Calculated properties

1. CHC(C)C_ads on ruthenium (10-15): rev-vdW-DF2 adsorbate net charge from Bader charge analysis -1.34 e, work function shift on adsorption at 1 adsorbate per 1.35 nm² -0.01 eV, top harmonic vibrational frequency of the adsorbed species 2992 cm-1
2. Mo(C6H6) adsorbed on Mo(110) with an O precoverage of 8.0 nm⁻², A = 1.12 nm²: rev-vdW-DF2 adsorbate net charge from Bader charge analysis 0.57 e, change in surface work function after adsorption -1.12 eV, top harmonic vibrational frequency of the adsorbed species 3128 cm-1
3. CH3CH2O_ads on rhodium (111): rev-vdW-DF2 adsorbate net charge from Bader charge analysis -0.40 e, work function shift on adsorption at 1 adsorbate per 1.01 nm² -0.71 eV, top harmonic vibrational frequency of the adsorbed species 3012 cm-1